{"compound": "hydroxylated (101) face of α-cristobalite SiO₂ with 4.9 OH nm⁻² present as single silanols", "system": "band of the O-H stretch of weakly hydrogen-bonded OH bonded to Si (the lower in wavenumber of 2 such; 2 modes per cell) at the reacting site before the step O-H* + SiMe3(NMe2) → O-SiMe3* + HNMe2, cell covering 1.6 square nanometres", "method": "rev-vdW-DF2", "remark": "such values missed their lab check in r2SCAN+rVV10", "harmonic wavenumber (intensity-weighted mean) [cm-1]": 3539}